{"compound": "MoSeTe", "space_group": "R3m", "method": "PBE+D3(BJ)", "elastic constant C13 [GPa]": 21.11, "elastic constant C33 [GPa]": 61.50, "elastic constant C44 [GPa]": 23.91, "νH": 0.217}
{"compound": "TiNbN2", "space_group": "P-6m2", "method": "DFT-PBE", "elastic constant C13 [GPa]": 138.2, "elastic constant C33 [GPa]": 619.5, "elastic constant C44 [GPa]": 111.3, "νH": 0.269, "longitudinal wave velocity of the polycrystalline aggregate [km s⁻¹]": 8.558, "transverse wave speed cT in a polycrystalline solid [km s⁻¹]": 4.814}
{"compound": "PtNiGeSi", "space_group": "#99", "method": "DFT-PBE", "elastic constant C13 [GPa]": 105.4, "elastic constant C33 [GPa]": 291.9, "elastic constant C44 [GPa]": 61.72, "νH": 0.348}
{"compound": "In2SeS", "space_group": "#160", "method": "PBE+D3(BJ)", "elastic constant C13 [GPa]": 13.03, "elastic constant C33 [GPa]": 35.12, "elastic constant C44 [GPa]": 10.39}